monoclinic Ba2 La1 O6 Ta1 in C2/m, monoclinic, oxygen vacancy, site 8j at 0.04 0.27 0.31 / r2SCAN with HSE06 band edges (remark: further charges may be stable) / ZPL energy for hole capture by the +1 charge state: 3.69 eV / lattice relaxation energy for hole capture by the +1 charge state: 0.98 eV / mean phonon energy ħω for hole capture at q = +1: 48 meV / lower-bound Huang-Rhys factor for capture of a hole by the defect with charge +1: 20.5 / classical barrier for nonradiative hole capture in charge state +1: 1.87 eV / E_em (radiative h⁺ capture, initial charge +1): 2.71 eV
GaAl7O12 in R-3, (10-11) surface, ending in 4 O over GaAl3 / r²SCAN / E_surf: 1.85 J/m²